Computed values

r2SCAN run on Si substituting for Al at the Σ5 (210)[001] symmetric tilt grain boundary in L12 Al3Sc, most stable site, one solute atom per 1.12 nm² finished: d_min(Si-Al) at the Si solute = 2.54 Å, d_min(Si-Sc) at the Si solute = 2.83 Å, silicon solute atomic volume from Voronoi analysis = 16.3 Å^3